First-principles data

- orthorhombic Y3ScO6 (#36), interstitial O (O_i), in the growth that favours it most: r2SCAN with HSE06 band edges formation energy at the VBM for charge state +2 0.64 eV
- monoclinic LiAlB2O5 (#15), at 300 K: DFT-r2SCAN percentage of the inverse lifetime of heat-carrying phonons due to four-phonon collisions 8, percentage of κ_lat carried by phonon coherences 18